{"formula": "zinc blende AlN co-doped with 25% Mg and 25% Hf on the cation sites", "case": "cell and ions relaxed to zero stress, single Al24Mg12Hf12N48 SQS cell", "xc": "GGA-PBEsol", "remark": "not checked against measurements", "relative energy (wurtzite phase = 0) [meV per formula unit]": -21.6}
{"formula": "rs-AlN with 25 cation% Be and 25 cation% Ti", "case": "cell and ions relaxed to zero stress, single Al24Be12Ti12N48 SQS cell", "xc": "DFT-LDA", "remark": "the same calculation in r2SCAN+rVV10 missed its lab check", "relative energy (wurtzite phase = 0) [meV per formula unit]": 110.3}